Computed values

ScAgHfS4 [Imma], under uniaxial strain of -3% in the [010] direction / r²SCAN+rVV10 / calculated smallest direct gap: 1.074 eV
Pt2AgNiSi4 [Pm] / MACE-MPA-0 (machine-learned potential) / volume: 14.8 Å³ per atom